Simulation summary

Q: What does r2SCAN give for In2GaAlSbP3 (P1) (remark: doubtful)?
A: The mean electronic relative permittivity is 10.19 and the long-wavelength refractive index (mean over directions) is 3.193.

Q: What does MACE-MPA-0 (machine-learned potential) give for Pt2CuSi (P4/mmm)?
A: The volume is 13.9 Å³ per atom.

Q: What does SevenNet-0 (machine-learned potential) give for cubic Laves phase ZrCo2 (+1.6% [001] uniaxial strain, lateral dimensions fixed)?
A: The energy relative to the unstrained cell is 2.453 meV/atom and the uniaxial stress, positive in tension is 3.474 GPa.

Q: What does MACE-MPA-0 (machine-learned potential) give for Cr5Pb (Cmmm)?
A: The bulk modulus is 126 GPa.

Task: estimate the MACE-MPA-0 (machine-learned potential) result for Pd2AgAs (Fm-3m).
Answer: elastic constant C11 134.0 GPa, elastic constant C12 121.6 GPa and elastic constant C44 -1.91 GPa

Q: What does MACE-MPA-0 (machine-learned potential) give for Al5P2AsSb2 (R3m)?
A: The formation energy is -0.35 eV per atom.

Q: What does PBEsol give for MgCd4S2Se3 (Imm2)?
A: The volume is 26.3 Å³ per atom.

Q: What does optB88-vdW give for SnPb6Si (P3m1)?
A: The density of states within about 0.2 eV of the Fermi level is 0.356 states/eV per atom.